First-principles data

Calculations on the reaction Ru(acac)2* + H* → Ru(acac)* + Hacac* on Al/Ru-terminated RuAl(110) (Hacac: acetylacetone (enol), acac: acetylacetonate) with optB88-vdW//rev-vdW-DF2 (remark: this method puts whole depositions too far uphill) yield a reaction energy at infinite separation of the adsorbed species of 0.53 eV.
Calculations on the reaction Si-N + HCl → Si-Cl + H-N of one molecule with one Si-N bond in Si4O5N2 (amorphous) (at one Si–N bond (1.75 Å) chosen for its low-lying transition state, where the attacked Si has 2 O and 2 N neighbors and the leaving N has 3 Si, at 115° and 129° to the bond) with rev-vdW-DF2 on r2SCAN+rVV10 geometries (remark: the same calculation in r2SCAN+rVV10 missed its lab check on reaction energies; a learned potential made the glass; the attacked bond doesn't fully break) yield a product-state energy with the free molecule plus empty glass as the zero of energy (negative = more stable) of -0.17 eV.
Calculations on the reaction Al(C2H5)2Cl* → Al(C2H5)Cl* + C2H5* on Al/Cu-terminated η2-CuAl(001) (axes b < c < a) with RPBE//rev-vdW-DF2 (remark: this method puts whole depositions too far uphill) yield a reaction energy at infinite separation of the adsorbed species of -0.26 eV.
Calculations on the etch step (*Si)(*SiH)SiF2 + F2(g) → (*SiH)SiF3 + *SiF (F2 breaking the Si-Si back bond; once the site has reacted with 1 HF) on H-terminated Si(110) (one H per surface Si atom) (1.25 nm² surface cell) with HSE06-D3(BJ)//r2SCAN+rVV10 (remark: not checked against measurements) yield an energy change on forming the product from the separated reactants of -8.28 eV.
With optB88-vdW//rev-vdW-DF2, we obtain for the reaction Ni(dmap)* → Ni(CH3N(CH3)CH2C(CH3)O)* + H* on Al-terminated NiAl(100) (dmap: 1-dimethylamino-2-propoxide) (remark: this method puts whole depositions too far uphill) a reaction energy at infinite separation of the adsorbed species of 0.21 eV.
With r2SCAN+rVV10//rev-vdW-DF2, we obtain for the reaction Hf(CH3)2Cp2* + H* → Hf(CH3)2(Cp)* + CpH* on Hf/N-terminated HfN(100) (remark: this method puts whole depositions too far uphill; an adsorbed state has a lower form, perhaps behind a barrier) a reaction energy at infinite separation of the adsorbed species of -1.43 eV.
With RPBE//r2SCAN+rVV10, we obtain for the reaction O-H* + O-Zr(NMe2)3* → (O)2Zr(NMe2)2* + HNMe2 (later ligand exchange; following O-H* + Zr(NMe2)4 → O-Zr(NMe2)3* + HNMe2; the grafted Zr is bonded to two O of the surface) on hydroxylated monoclinic-phase HfO2 (-111), OH site density 2.3 per nm² terminal plus 2.3 per nm² bridging (1.31 nm² surface cell) (remark: not checked against measurements; other bonds change too) a reaction energy to the separated products of 0.62 eV, a pre-desorption reaction energy (to adsorbed products) of 0.17 eV and an E_des (product) of 0.45 eV.
Calculations on the elementary step cyclo[C(CH2CH3)(SiI)CHCHCHCH]* → C5H4Et* + SiI* on the CoSi2(110) surface terminated by both cobalt and silicon with optB88-vdW//rev-vdW-DF2 (remark: not checked against measurements) yield a reaction energy at infinite separation of the adsorbed species of -0.11 eV.